Task: estimate the DFT-r2SCAN result for ordered Rb0.875Na0.125Si (Pa-3).
Answer: volume 35 Å³ per atom

Q: What does DFT-r2SCAN give for Nb8Ru (I4/mmm)?
A: The states at the Fermi level per eV per atom of its element (Nb 4d) is 0.83 and the states at the Fermi level per eV per atom of its element (Ru 4d) is 0.36.

Q: What does DFT-r2SCAN give for CaErO(BO3) (Pnma)?
A: The formation energy is -3.4 eV per atom.

Task: estimate the DFT-r2SCAN result for AlNi4Sc5 (P4/mmm).
Answer: unscreened plasma energy of free electrons 5.14 eV, least unscreened plasma energy over polarisations 4.32 eV, lowest plasmon 13.60 eV, sunlight absorbed by an opaque piece 43 %, daylight through a 10 nm film 39 % and width of hyperbolic range 0.00 eV

Task: estimate the r2SCAN+rVV10 result for GaGeI3 (Cmcm).
Answer: electrons per atom (filled shells, Ga 4s) 2.0, band centre from the valence band top (filled shells, Ga 4s) -3.71 eV, electrons per atom (filled shells, Ga 4p) 1.1, electrons per atom (filled shells, Ge 4s) 2.0, band centre from the valence band top (filled shells, Ge 4s) -6.76 eV and electrons per atom (filled shells, Ge 4p) 1.9

Q: What does DFT-r2SCAN give for CsK3Mg2Sn2 (Pm)?
A: The formation energy is -0.2 eV per atom.

Task: estimate the DFT-r2SCAN result for NpO3Sr (Imma).
Answer: hole mass (along a) 3.7 m_e and hole mass (along c) 3.8 m_e

Task: estimate the DFT-r2SCAN result for Bi2Ti3 (R-3m).
Answer: mean Bader basin volume (Ti) 14.1 Å³ and mean Bader basin volume (Bi) 32.7 Å³

Task: estimate the DFT-r2SCAN result for Cu3NTa3 (Fd-3m).
Answer: volume 13 Å³ per atom

Task: estimate the DFT-r2SCAN result for Ag4BiPd3 (I4/mmm).
Answer: plasma frequency 5.16 eV, rms Fermi velocity 7.17 ×10⁵ m/s, resistivity times mean free path 14.1 ×10⁻¹⁶ Ω m², lowest plasma frequency 4.68 eV, highest plasma frequency 5.39 eV and resistivity times mean free path along best axis 13.3 ×10⁻¹⁶ Ω m²

Task: estimate the r2SCAN+rVV10 result for AgBr4CdRb (P21/m).
Answer: volume 32 Å³ per atom

Q: What does DFT-r2SCAN give for Ir2LaNb2 (I4/mmm)?
A: The plasma frequency is 4.61 eV, the rms Fermi velocity is 5.40 ×10⁵ m/s, the resistivity times mean free path is 12.7 ×10⁻¹⁶ Ω m², the lowest plasma frequency is 3.59 eV, the highest plasma frequency is 5.04 eV and the resistivity times mean free path along best axis is 10.7 ×10⁻¹⁶ Ω m².